Simulation summary

r2SCAN + spin-orbit coupling + Boltzmann transport with a constant mean free path run on TaIr in No. 51, r2SCAN-relaxed structure, b < c < a (remark: the same calculation in r2SCAN missed its lab check; a component's sign depends on the scattering that is assumed) finished: ordinary weak-field Hall coefficient at 295 K (negative if electron-like) (field along a) = -0.252 ×10⁻¹⁰ m³/C, ordinary weak-field Hall coefficient at 295 K (negative if electron-like) (field along b) = 0.038 ×10⁻¹⁰ m³/C, ordinary weak-field Hall coefficient at 295 K (negative if electron-like) (field along c) = 0.399 ×10⁻¹⁰ m³/C, ordinary weak-field Hall coefficient at 295 K (negative if electron-like) (averaged over directions) = 0.062 ×10⁻¹⁰ m³/C
r2SCAN + spin-orbit coupling + Boltzmann transport with a constant mean free path run on B11 ZrAg in No. 129, r2SCAN-optimized geometry (remark: the same calculation in r2SCAN missed its lab check; a component's sign depends on the scattering that is assumed) finished: ordinary weak-field Hall coefficient at 295 K (negative if electron-like) (field along a) = 1.72 ×10⁻¹⁰ m³/C, ordinary weak-field Hall coefficient at 295 K (negative if electron-like) (field along c) = -0.587 ×10⁻¹⁰ m³/C, ordinary weak-field Hall coefficient at 295 K (negative if electron-like) (averaged over directions) = 0.951 ×10⁻¹⁰ m³/C
r2SCAN + Boltzmann transport with a constant relaxation time run on wolfram in No. 229, r2SCAN-optimized geometry (remark: this method missed its lab check on Hall coefficients for a constant mean free path; the mean Hall coefficient's sign depends on the scattering that is assumed) finished: ordinary weak-field Hall coefficient at 295 K (negative if electron-like) = 0.186 ×10⁻¹⁰ m³/C
RPBE + Boltzmann transport with electron-phonon scattering run on CsCl-type YTl in Pm-3m (remark: the same calculation in r2SCAN missed its lab check on Hall coefficients for a constant mean free path) finished: ordinary weak-field Hall coefficient at 295 K (negative if electron-like) = -5.26 ×10⁻¹⁰ m³/C, phonon-limited Hall mobility at 295 K = 15 cm²/(V s)
HSE06 + Boltzmann transport with a constant relaxation time run on BaSi in Cmcm, r2SCAN structure, axes c < a < b (remark: the same calculation in r2SCAN missed its lab check on Hall coefficients for a constant mean free path; the mean Hall coefficient's sign depends on the scattering that is assumed; so anisotropic that a polycrystal's value can lie far from the mean) finished: ordinary weak-field Hall coefficient at 295 K (negative if electron-like) (field along a) = -45.7 ×10⁻¹⁰ m³/C, ordinary weak-field Hall coefficient at 295 K (negative if electron-like) (field along b) = 161 ×10⁻¹⁰ m³/C, ordinary weak-field Hall coefficient at 295 K (negative if electron-like) (field along c) = -15.3 ×10⁻¹⁰ m³/C, ordinary weak-field Hall coefficient at 295 K (negative if electron-like) (averaged over directions) = 33.2 ×10⁻¹⁰ m³/C
r2SCAN + spin-orbit coupling + Boltzmann transport with a constant mean free path run on MoZn7 in No. 225, r2SCAN-optimized geometry (remark: the same calculation in r2SCAN missed its lab check) finished: ordinary weak-field Hall coefficient at 295 K (negative if electron-like) = -2.61 ×10⁻¹⁰ m³/C
HSE06 + Boltzmann transport with a constant mean free path run on Li2Ta3N5 in No. 12, r2SCAN-relaxed structure, b < c < a (remark: the same calculation in r2SCAN missed its lab check; so anisotropic that a polycrystal's value can lie far from the mean) finished: ordinary weak-field Hall coefficient at 295 K (negative if electron-like) (averaged over directions) = -5.20 ×10⁻¹⁰ m³/C
PBEsol + Boltzmann transport with a constant relaxation time run on LaIrSi3 in No. 107, r2SCAN-optimized geometry (remark: the same calculation in r2SCAN missed its lab check on Hall coefficients for a constant mean free path) finished: ordinary weak-field Hall coefficient at 295 K (negative if electron-like) (field along a) = 0.538 ×10⁻¹⁰ m³/C, ordinary weak-field Hall coefficient at 295 K (negative if electron-like) (field along c) = 3.82 ×10⁻¹⁰ m³/C, ordinary weak-field Hall coefficient at 295 K (negative if electron-like) (averaged over directions) = 1.63 ×10⁻¹⁰ m³/C